DFT results

According to r2SCAN, a vacancy–Si defect pair (V_Al–Si_Al) in rhombohedral LAO (No. 167) (defect charge -2, C1 point symmetry) has a mean distance from Si to 2 O neighbours (for the defect's Si) of 1.749 Å and a net spin moment of 0 μB.